Computed values

At the r²SCAN+U level, Na3MnO4 (space group Pmn21) (remark: the magnetic order is undecided) shows a max. atomic moment of 1.56 μ_B, a saturation magnetisation μ_0M_s of 0.20 T and an energy of the lowest non-ferromagnetic order relative to the ferromagnetic state of 0.0 meV per magnetic atom.
According to r²SCAN, AlV2S4 (space group I41/amd) has a magnetic moment of 0.00 Bohr magnetons per atom.